formula  symmetry  method  shear modulus μ [GPa]  modulus of elasticity [GPa]  expt.
Mg4Ru2O9  P-3c1  r2SCAN  87  222  -
KBa$_{2}$SrCrTiRu$_{2}$O$_{12}$  Cmme  r²SCAN+U  110  274  -
Zr$_{4}$PtB$_{6}$  P$\bar{6}$m2  r2SCAN  128.2  321  -
Be$_{2}$AlO$_{2}$N  P3m1  r2SCAN  190  450  -
Cu$_{3}$GeSi$_{2}$O$_{9}$  P2$_{1}$/m  r²SCAN+U  28  71  -
KTlBr4  I41/a  r²SCAN+rVV10  6  16  -
CoSnO$_{3}$  R3c  r2SCAN  81  212  -
Nb$_{2}$MnB$_{4}$  Immm  r2SCAN  169  408  -
ThSiO$_{4}$  I4$_{1}$/amd  r2SCAN  61  164  -
NiPdSi  Pnma  r2SCAN  66  178  -
Fe4Ni3PtSi16  P-4m2  r2SCAN  61  165  -
Cs$_{3}$SrPtBi  Pmn2$_{1}$  r²SCAN+rVV10  8.6  22.3  -
Mo$_{2}$O$_{5}$  Cccm  r²SCAN+U  22  58  -
FeOs$_{4}$AlB$_{2}$  P$\bar{6}$m2  r2SCAN  158  401  -
CdGaBiSe  P6$_{3}$mc  r²SCAN+D4  20  53  -
low clinoenstatite MgSiO$_{3}$  -  r²SCAN+rVV10  81  201  MgSiO3 (perovskite (GdFeO3 type), Pnma): shear modulus 184.2 GPa (Hill average); MgSiO3 (phase not stated): Young's modulus 90 GPa (ceramic)